We ran PBE on In1 N5 Sc4 [R3m] and found that its computed min. direct gap is 1.803 eV.
We ran revPBE on Mo2 W3 [Fmmm] ((100) in-plane biaxial strain of -3.6%) and found that its electronic density of states near the Fermi level (within about 0.2 eV) is 0.527 states/eV per atom.
We ran HSE03 on a sheet of ZnSc2S4 (remark: doubtful: this k-mesh is coarse for a metal) and found that its work function is 7.12 eV.
We ran PBE on Co4NiSi10 [R-3m] and found that its electronic density of states near the Fermi level (within about 0.4 eV) is 0.292 states/eV per atom.
We ran PBEsol on Li2VSe2 [Fmm2] (+1% biaxial strain in the (001) plane) and found that its cell volume per atom is 20.4 A^3/atom.
We ran PET-OMat-S (machine-learned potential) on Fe3CoB4 [Pm] and found that its E<sub>f</sub> is -0.36 eV/atom.
We ran PBE0@PBE on Ba1 Mg1 Te4 [P2<sub>1</sub>/c] (same cell size and shape as CaMgTe<sub>4</sub>) and found that its computed band gap is 2.33 eV.
When Fe2 Ni1 [P-3m1] (biaxially strained by +1.5% in the (10-10) plane, cell otherwise fixed) is calculated with PBEsol, the magnetic moment per atom is 1.93 μB per atom.